First-principles data

Within r2SCAN molecular dynamics, one impact of a neutral 25 eV C atom on rearranged form of bare β-Si3N4(0001) (incident along the normal, on a line that passes 1.78 Å from N 0.8 Å below the top and 0.46 Å from Si 1.9 Å below the top, slab at 0 K) (remark: one trajectory, not a mean) is found to have a kinetic energy of the atoms that stay (at the run's end, after 479 fs) of 4.19 eV, a gain in potential energy (at the run's end, after 479 fs) of -2.47 eV and an energy carried off by the damping that stands for the surrounding solid (at the run's end, after 479 fs) of 23.55 eV.
Within r2SCAN+rVV10, anatase TiO2(001) with 1.6 HF per nm² adsorbed on the clean surface (1.28 nm² cell) (remark: a rebuilt layer, which a real surface needn't reach; from a provisional projection; the starting surface has a lower form) is found to have a mean ICOHP of the intact back bonds to O before the modification (surface Ti bonded to 1 F of the added atoms) of -5.12 eV and a mean ICOHP of the intact back bonds to O after the modification (surface Ti bonded to 1 F of the added atoms) of -4.78 eV.